Tricarbonyl(trimethylenemethane)ruthenium adsorbed on a full inhibitor layer of acetylacetone (enol) (bound by Hacac + OH* → C5H7O2* + H2O; 2.8 per nm²), less one molecule per cell, on wurtzite-structure (B4) CoO(0001) with 5.7 bridging OH per nm², standing in for the native oxide of cobalt (1.40 nm² cell) was studied in transition-state theory on r2SCAN+rVV10 (remark: not checked against measurements; with estimated vibrations), where its Arrhenius activation energy E_a,des for desorption of the intact molecule, T = 250 °C equals 0.59 eV, its log10 of the pre-exponential factor for molecular desorption in s⁻¹ at 250 °C equals 17.6, its log10 of the first-order rate constant for molecular desorption in s⁻¹ at 150 °C equals 10.5, its log10 of the first-order rate constant for molecular desorption in s⁻¹ at 250 °C equals 11.9 and its log10 of the first-order rate constant for molecular desorption in s⁻¹ at 350 °C equals 12.8.
Within ωB97M-V//ωB97X-D3(BJ), the gas-phase ligand exchange Ru(CH3)Cp(CO)2 + AlH3 → RuHCp(CO)2 + AlH2(CH3) (remark: not checked against measurements) is found to have an enthalpy change from reactants to products at 298 K of -74.0 kJ/mol, a ΔG of reaction at 100 °C and 1 bar of -85.1 kJ/mol, a ΔG of reaction at 200 °C and 1 bar of -87.8 kJ/mol, a ΔG of reaction at 300 °C and 1 bar of -90.5 kJ/mol and a ΔG of reaction at 400 °C and 1 bar of -93.1 kJ/mol.
A vacancy of Zn next to interstitial H in InGaZnO4 (P2/m) (with its cations ordered, net spin 1 μB at charge 0 and 0 μB at charge -1) was studied in HISS (remark: one charge is never the lowest (negative U); this method missed its lab check), where its acceptor ionization energy (0/-1) equals 1.35 eV and its charge-state transition level (0/-1) under the CBM equals 2.70 eV.
the third transition state in the aqueous cleavage of the Si-Ge bond of Si(GeH3)(OH)2-GeH3 (a cluster model of SiGe) by HF with H3O⁺ (3 further explicit waters, etchant at 1 mol/L, its parts already together, associative path; at this point: 2 H transfers) was studied in B3LYP-D4/C-PCM, where its interatomic distance r(Si-Ge) for the bond to the departing group equals 4.139 Å and its abs(ν_imag) equals 756 cm-1.
Within HSE06, the Sb(C) defect in cubic diamond (carbon) (net spin 0 μB at charge +1 and 1 μB at charge 0) is found to have a charge-state transition level (+1/0) referenced to the VBM of 5.13 eV and a donor ionization energy (+1/0) of 0.16 eV.
Within PBEsol, LiCu2P2 (I4/mmm) (r2SCAN structure) is found to have a v_F (Fermi-surface average) of 8.16 ×10⁵ m/s.
Within RPBE//rev-vdW-DF2, CH₃C(CH)O on the (111) surface of iridium (remark: the same calculation in rev-vdW-DF2 missed its lab check) is found to have an E_f [CH₄(g)/H₂O(g)/H₂(g) reference] of 3.47 eV.
Within r2SCAN, the C54-TiSi₂ grain boundary (asymmetric, (3 1 7̄)/(1̄ 5̄ 7), 107° misorientation) (with a the shortest axis and c the longest) (remark: not checked against measurements) is found to have a grain-boundary energy γ_GB of 1.34 J/m2.
gaseous BCl3(SMe2) (name: trichloro(dimethyl sulfide)boron) was studied in binary-encounter-Bethe (BEB) theory on Hartree-Fock orbitals with an ωB97M-V threshold (remark: not checked against measurements), where its electron-impact total ionization cross section (TICS) at 100 eV equals 19.3 Å², its electron-impact total ionization cross section (TICS) at 200 eV equals 14.9 Å², its electron-impact total ionization cross section (TICS) at 500 eV equals 8.59 Å² and its electron-impact total ionization cross section (TICS) at 1000 eV equals 5.16 Å².
the gas-phase dissociative ionization e⁻ + C6H5I → C6H4I⁺ (SMILES Ic1[c]cccc1) + H + 2 e⁻ (parent molecule: iodobenzene) was studied in CCSD(T)//ωB97X-D3(BJ), where its 0 K thermochemical threshold energy equals 13.14 eV.
Within B2GP-PLYP-D3(BJ)//ωB97X-D3(BJ), the gas-phase dissociative electron attachment e⁻ + TiCpCl2 → TiCpCl⁻ + Cl (remark: not checked against measurements; a ground state's spin is unsure) is found to have a 0 K thermochemical threshold energy of 3.97 eV.
a shorted capacitor of polar (Pca21) Hf0.5Zr0.5O2 (001) between O-ended IrO2(100) electrodes (8 cation planes thick, ordered alloy, rutile IrO2 strained to fit the film, abrupt single-domain model, polarization counted from cubic fluorite, polarized from bottom to top, with one O moved from the film's outermost layer into the electrode at the bottom interface, one per 79 Å², neutral cell) was studied in PBEsol on r2SCAN+rVV10 geometries (remark: not checked against measurements; the defect is spread over several sites; an unfinished lab check has two electrodes in the wrong order; the film became distorted at an interface), where its energy with that O displaced into the electrode, relative to leaving it in place equals 5.36 eV.